We ran B3LYP-D4/C-PCM with no outer waters on TiF$_{7}$³⁻ (aq) (pentagonal bipyramidal, singlet) and found that its vibrational ZPE is 32.8 kJ/mol, its harmonic ν$_{s}$(Ti–L) is 515 cm-1 and its coordination number of Ti is 7. We ran r2SCAN meta-GGA on Cd on Cu's site in Cu (space group Fm-3m) (remark: the same calculation in PBEsol missed its lab check) and found that its diagonal component of the isotropic elastic dipole tensor, P$_{11}$ = P$_{22}$ = P$_{33}$ (positive for lattice expansion) is 8.6 eV. When In on W's site in free-standing monolayer 2H-WS2 is calculated with HSE06 hybrid DFT (remark: such sites, shapes and spins missed their lab check), the net spin magnetic moment (q = -2) is 1 Bohr magnetons, the nearest-neighbor In–S distance in charge state -2 is 2.52 Å and the In Bader charge, charge state -2 is 1.43 e. We ran PBE0-D3(BJ)//ωB97X-D3(BJ) on the gas-phase dissociative electron attachment e⁻ + MgMe2 → MgMe + CH3⁻ (remark: not checked against measurements) and found that its thermochemical threshold at 0 K is 2.63 eV.